Simulation summary

Q: What does r2SCAN+rVV10 give for orthorhombic BiSn2In (space group Pmmn)?
A: The shear modulus is 25 GPa and the Young modulus is 64 GPa.

Q: What does HSE06 with spin-orbit coupling, on the junction's k-mesh give for tetragonal Zn2Ag3NaSi2Se8 (space group P-4) (donors: 10, acceptors: 10, bias: 0.3)?
A: The calculated bandgap of the junction crystal including SOC is 2.24 eV.

Task: estimate the vdW-DF-cx result for hexagonal MoSn2S2 (space group P-6m2).
Answer: net spin moment 0.00 μB per atom

Q: What does linear response in PBEsol give for rhombohedral Mg3B4O (space group R-3m)?
A: The electron-phonon coupling constant λ is 0.59.

Q: What does r2SCAN meta-GGA give for SnWMo2O8 (space group P-1)?
A: The net spin moment is 0.00 μB per atom.

Q: What does HSE06 hybrid DFT give for rhombohedral ordered LiTa0.25Nb0.75O3 (space group R3)?
A: The formation energy from the elements is -2.69 eV/atom.

Q: What does r2SCAN meta-GGA give for orthorhombic LiO2 (space group Cccm)?
A: The formation energy from the elements is -0.94 eV/atom.

Q: What does r2SCAN meta-GGA give for rhombohedral IrFeMg2O6 (space group R3)?
A: The theoretical density is 6.37 g/cm³, the decomposition energy (negative if stable) is 61 meV atom⁻¹, the E_coh is 5.09 eV/atom and the density of states at the Fermi level is 0.14 per eV per atom.

Task: estimate the r2SCAN meta-GGA result for the (211) surface of LiZnP (space group F-43m).
Answer: surface energy γ 0.89 J/m2

Task: estimate the AMSET without the carriers' screening of phonons (r2SCAN's bands fitted to HSE06's, with spin-orbit coupling) result for orthorhombic HgAsP (space group Pna21) (temperature: 600, bands: hse06, carriers: holes, doping: 19).
Answer: p-type Seebeck coefficient S (10¹⁹ cm⁻³, 600 K, AMSET) 405 uV/K

Q: What does r2SCAN meta-GGA give for hexagonal Ge4Mo3N9 (space group P63/mmc)?
A: The absolute reflectance anisotropy between polarizations at 555 nm is 12 points.

Task: estimate the r2SCAN meta-GGA result for Cs2CuSbSe4 (space group Fddd).
Answer: cell volume per atom 35.9 Å^3/atom

Q: What does HSE06 hybrid DFT give for orthorhombic PtNiS2 (space group Pmmm)?
A: The calculated bandgap is 1.01 eV.

Q: What does r2SCAN meta-GGA give for monoclinic Re2U2C3 (space group C2/m) (wavelength: 633, thickness: 10)?
A: The average C_abs/V of a small sphere in water (λ = 400–700 nm) is 12.0 μm² per μm³, the average C_abs/V of a small sphere in water (λ = 700–1350 nm) is 4.0 μm² per μm³ and the avg. imaginary dielectric constant from band-to-band transitions (800–2500 nm) is 37.8.

Q: What does r2SCAN+rVV10 give for the (100) surface of Al3SbTe3 (space group Pmm2)?
A: The surface energy γ is 0.55 J/m2.

Q: What does r2SCAN+rVV10 give for monoclinic Sr2Ba2AsPH2 (space group P21)?
A: The cell volume per atom is 27.6 Å^3/atom.